formula, symmetry, case, method, remark, "shortest In–F bond length, q = +1 [Å]", off-center displacement of In (charge state +1) [Å], "shortest In–F bond length, q = 0 [Å]", off-center displacement of In (charge state 0) [Å], "shortest In–F bond length, q = -2 [Å]", off-center displacement of In (charge state -2) [Å]
alpha-aluminum trifluoride, R3̄c, In substitutional on Al (In_Al), DD-RSH-CAM, this charge state isn't settled, 1.94, 0.23, 2.00, 0.00, 2.14, 0.69